Sr7MgAl16Si16O64 (space group #1) was studied in r²SCAN, where its heat of formation equals -3.23 eV per atom. Within GGA-PBEsol, MgZr5N6 (space group #12) is found to have a heat of formation of -1.80 eV per atom.